Computed values

At the DFT-r2SCAN level, BaSrCrRuO6 (space group P63mc) shows a calculated band gap E_g of 0.83 eV. At the r2SCAN+rVV10 level, Mo2SiO7 (space group P21/m) shows a calculated band gap E_g of 0.00 eV.